DFT results

compound, system, theory, remark, length of the diffusive jump over the energy barrier [angstrom], maximum displacement of any glass atom between the initial and final states of the hop [angstrom], activation energy for that single hop out of the shallower well (coarser computational settings) [eV], saddle-point energy of that single hop relative to its lower-energy endpoint (lower-precision settings) [eV]
amorphous Sc2O3, "one triplet O2 molecule, at one cell's bottleneck, centred 1.96 Å from the nearest atom of the undisturbed glass, closest contact O to O 2.02 Å", r2SCAN+rVV10, "a learned potential made the glass; bonds of the glass change; the search can miss sites where the gas takes an electron or reacts; for the intact gas, which may also react with the glass; the gas is partly an ion, which semilocal DFT favours; some of the gas's spin passes to the glass; a lower path may be missing", 0.9, 1.3, 0.14, 1.58